Calculated properties

gas-phase dissociative ionization e⁻ + AlH(iBu) → Al(iBu)⁺ + H + 2 e⁻; ωB97M-V//ωB97X-D3(BJ) (remark: not checked against measurements); thermodynamic threshold energy at 0 K: 9.06 eV
gas-phase ion-pair formation e⁻ + GaMe(NH2) → Ga(NH2)⁺ + CH3⁻ + e⁻; PBE0-D3(BJ)//ωB97X-D3(BJ) (remark: not checked against measurements); thermodynamic threshold energy at 0 K: 9.67 eV
gas-phase dissociative electron attachment e⁻ + FeCp2 → FeCp + Cp⁻; PBE0-D3(BJ)//ωB97X-D3(BJ) (remark: not checked against measurements; a ground state's spin is unsure); thermodynamic threshold energy at 0 K: 2.13 eV
gas-phase dissociative ionization e⁻ + Nb(NtBu)Cl → NbCl + NtBu⁺ (rearranged) + 2 e⁻; r²SCAN-D4//ωB97X-D3(BJ) (remark: not checked against measurements); thermodynamic threshold energy at 0 K: 11.20 eV
the gas-phase dissociative ionization e⁻ + LaHEt2 → LaHEt + C2H5⁺ + 2 e⁻; CCSD(T)//ωB97X-D3(BJ) (remark: not checked against measurements); thermodynamic threshold energy at 0 K: 10.77 eV
dissociative electron attachment to gas-phase GeH(NH₂) forming NH₂⁻ and GeH; CCSD(T)//ωB97X-D3(BJ) (remark: not checked against measurements); thermodynamic threshold energy at 0 K: 3.05 eV
reaction GaCl₂(AsH₃)(g) + e⁻ → GaCl(AsH₃)⁺(g) + Cl⁻(g) + e⁻; ωB97M-V//ωB97X-D3(BJ) (remark: not checked against measurements); thermodynamic threshold energy at 0 K: 7.06 eV
reaction SiHClBrI(g) + e⁻ → SiHBrI⁺(g) + Cl⁻(g) + e⁻; B2GP-PLYP-D3(BJ)//ωB97X-D3(BJ) (remark: not checked against measurements); thermodynamic threshold energy at 0 K: 8.40 eV